First-principles data

Pb4As2S6ICl [#31] was studied in HSE06, where its calculated least direct gap equals 2.56 eV, its calculated band gap with spin-orbit coupling equals 2.05 eV and its calculated least direct gap with spin-orbit coupling equals 2.22 eV.

Within r2SCAN+rVV10, K2Ti2Se5 [C2/c] is found to have a calculated least direct gap of 1.30 eV.

Sm2SiCl2 [P-3m1] was studied in HSE06 (remark: 4f levels left out), where its calculated least direct gap equals 0.66 eV.

Within HSE06, the sodium cobalt manganese oxide Na3Co2MnO6 [#12] is found to have a calculated least direct gap of 2.82 eV.

Within HSE06, Na5I4Cl [#139] is found to have a calculated least direct gap of 4.78 eV, a calculated band gap with spin-orbit coupling of 4.41 eV and a calculated least direct gap with spin-orbit coupling of 4.41 eV.

the yttrium silver sulfide YAgS2 [#109] was studied in HSE06, where its calculated least direct gap equals 3.15 eV and its calculated band gap with spin-orbit coupling equals 1.87 eV.

Ca(SH)I [P63mc] was studied in HSE06, where its calculated least direct gap equals 5.10 eV, its calculated band gap with spin-orbit coupling equals 4.45 eV and its calculated least direct gap with spin-orbit coupling equals 4.93 eV.

the strontium calcium arsenide Sr2CaAs2 [#72] was studied in HSE06, where its calculated least direct gap equals 1.92 eV and its calculated band gap with spin-orbit coupling equals 1.63 eV.

Within HSE06, the sodium cobalt zirconium selenide NaCoZrSe3 [#11] is found to have a calculated least direct gap of 1.12 eV.

Within HSE06, the rubidium thallium cadmium fluoride RbTlCdF4 [#107] is found to have a calculated least direct gap of 5.39 eV, a calculated band gap with spin-orbit coupling of 5.16 eV and a calculated least direct gap with spin-orbit coupling of 5.16 eV.

the manganese tantalum oxide Mn2Ta2O7 [#12] was studied in HSE06, where its calculated least direct gap equals 4.29 eV and its calculated band gap with spin-orbit coupling equals 4.17 eV.

Within HSE06, KIrTeO6 [Imma] is found to have a calculated least direct gap of 1.51 eV.

the rubidium yttrium copper sulfide RbY2Cu3S5 [#63] was studied in HSE06, where its calculated least direct gap equals 2.49 eV and its calculated band gap with spin-orbit coupling equals 2.46 eV.

Cs2CuPuI6 [C2/m] was studied in HSE06, where its calculated least direct gap equals 2.59 eV.

Within r2SCAN+rVV10, C3H14N2O11S2U [#2] is found to have a calculated least direct gap of 2.66 eV and a calculated band gap with spin-orbit coupling of 2.36 eV.

C11H9BrN4S [#7] was studied in HSE06, where its calculated least direct gap equals 3.37 eV and its calculated band gap with spin-orbit coupling equals 3.34 eV.